DFT results

[r²SCAN, under hydrostatic pressure] RbAlF4 (P4/mbm): bulk modulus under hydrostatic pressure = 52 GPa
[r²SCAN+rVV10, under hydrostatic pressure] SbC2F3 (Pm): bulk modulus under hydrostatic pressure = 27 GPa
[r²SCAN+rVV10, under hydrostatic pressure] BiAl2SbO6 (P-1): bulk modulus under hydrostatic pressure = 25 GPa
[r²SCAN+rVV10, under hydrostatic pressure] PdB2S4 (I4/m): bulk modulus under hydrostatic pressure = 53 GPa